Simulation summary

| Crystal | Symmetry | Case | Theory | Remark | ΔE vs. Fm-3m order [meV/atom] |
|---|---|---|---|---|---|
| tetragonal Ti₂CaBaO₆ | P4/mmm | P4/mmm site ordering, fraction of unlike pairs = 33% | PET-OMAD-S (machine-learned potential) | - | -15.44 |
| Cs2HgSe | Pm-3m | - | revTPSS | doubtful: it includes the strain energy of another functional's geometry | 74.65 |